Within GGA-PBEsol, a neutral Al vacancy (V_Al) in Al2AgCo [#123] (32 atoms per supercell, pure elements as reference) is found to have a formation energy of 1.93 eV.
A neutral Tl self-interstitial (Tl_i) in TlRbTe [#62] (24 atoms per supercell, pure elements as reference) was studied in GGA-PBEsol, where its formation energy equals 1.08 eV.
Within r²SCAN, a neutral P vacancy in BaPtP [P213] (24-atom cell, from the pure elements) is found to have a formation energy of 2.79 eV.
Within LAK, a neutral interstitial N atom (N_i) in MoWNbSi6 [#44] (27 atoms per supercell, pure elements as reference) (remark: doubtful: it includes the strain energy of another functional's geometry) is found to have a formation energy of 2.42 eV.
A neutral C antisite on the N site (C_N) in Zr2CN [#129] (32 atoms per supercell, pure elements as reference) was studied in PET-MAD-S 1.6 (machine-learned potential), where its formation energy equals 1.69 eV.
A neutral Ge antisite on the Te site (Ge_Te) (site 1 of 4) in SnGe4STe4 [#8] (30 atoms per supercell, pure elements as reference) was studied in GGA-PBEsol (remark: doubtful: it includes the strain energy of another functional's geometry), where its formation energy equals 1.79 eV.
A neutral C vacancy (site 3 of 3) in Zr4MoC5 [R-3m] (30-atom cell, from the pure elements) was studied in r²SCAN (remark: doubtful: it includes the strain energy of another functional's geometry), where its formation energy equals -0.55 eV.
Within MACE-MPA-0 (machine-learned potential), a neutral Ag self-interstitial (Ag_i) in elemental silver (27 atoms per supercell, pure elements as reference) is found to have a formation energy of 3.94 eV.